DFT results

[rSCAN] Pt₂Ta in Immm: density of states within about 0.2 eV of the Fermi energy = 0.506 states/eV per atom, mean Fermi speed = 6.254 10⁵ m/s
[DFT-PBEsol] CoFeSi in P3m1, ε_biax = +1% in the (112̄0) plane: V/N = 10.7 Å³/atom
[DFT-PBEsol] Ti₃Te₄ in C2/m: density of states within about 0.2 eV of the Fermi energy = 0.825 states/eV per atom
[DFT-r2SCAN] InAuS₂ in P4₂/m, ε_biax = +1% in the (001) plane (remark: doubtful: it relaxed to a cell whose proportions differ from the given one's by over 8%): V/N = 30.4 Å³/atom